PBEsol predicts that TaW₄MoN₆ (P6̄m2) has a formation energy of -0.51 eV per atom.
LDA gives SnMoSe4 (Cm) a formation energy of -0.30 eV per atom.
RPA@r²SCAN gives NbCrP (P6̄2m) a formation energy of -0.77 eV per atom.
r²SCAN+SOC predicts that In3GaN3Sb (Amm2) has a formation energy of 0.09 eV per atom.
SG4 predicts that Sr2Ir4CuSb3 (P-4m2) has a formation energy of -0.37 eV per atom.
r2SCAN predicts that Sc₄AsTe₄ (I4/m) has a formation energy of -1.40 eV per atom.
PBEsol predicts that Al₂BNP₂ (Cm) has a formation energy of -0.60 eV per atom.
HSE06 gives ordered TiFeIrAl₀.₅Ga₀.₅ (P4̄m2) a formation energy of -0.71 eV per atom.
MACE-MPA-0 (machine-learned potential) gives MnNi₆Ga (P6̄m2) a formation energy of -0.18 eV per atom.
SevenNet-l3i5 (machine-learned potential) gives Yb₃Ag₂HgGe₃ (Ima2) a formation energy of -0.50 eV per atom.
RPA@r²SCAN gives Cr2VWN4 (P3m1) a formation energy of -0.38 eV per atom.
rev-vdW-DF2 gives Al4Se4BrClI2 (P1) (remark: doubtful: it relaxed to a cell whose proportions differ from the given one's by over 8%) a formation energy of -1.04 eV per atom.
OFR2 predicts that PtFe₁₅ (Pm3̄m) (remark: doubtful: it includes the strain energy of another functional's geometry) has a formation energy of -0.02 eV per atom.
TM predicts that Rh₂GaAs (Pmc2₁) (remark: doubtful: it includes the strain energy of another functional's geometry) has a formation energy of -0.56 eV per atom.
r²SCAN+SOC gives Sr2LiAuIn4 (Amm2) (remark: doubtful: it includes the strain energy of another functional's geometry) a formation energy of -0.54 eV per atom.
r2SCAN predicts that CaNb₂O₅ (Pmmn) has a formation energy of -2.89 eV per atom.